Calculated properties

## Fe2 Ni9 Si1 (space group #123)
rVV10 results
formation enthalpy: -0.2 eV per atom

## Ca5 Ga4 Sn1 (space group #123)
r2SCAN results
formation enthalpy: -0.5 eV per atom

## ScVCu4Ga2 (space group P4/mmm)
PBEsol results
remark: not the ground state
formation enthalpy: -0.1 eV per atom

## titanium(IV) carbide (space group #65)
r2SCAN results
formation enthalpy: -0.2 eV per atom
measured: TiC (cubic face-centered, Fm-3m): formation enthalpy -43.9 kcal/mol

## Ba2ScTaO6 (space group P4/mmm)
r2SCAN results
formation enthalpy: -3.5 eV per atom

## Hf1 Mo1 Ta4 (space group #38)
MACE-MPA-0 (machine-learned potential) results
formation enthalpy: 0.0 eV per atom

## Cr2Ir (space group Fd-3m)
r2SCAN results
formation enthalpy: 0.0 eV per atom

## C2 Cr3 N3 Ta2 (space group #156)
LAK results
remark: doubtful: it includes the strain energy of another functional's geometry
formation enthalpy: -0.3 eV per atom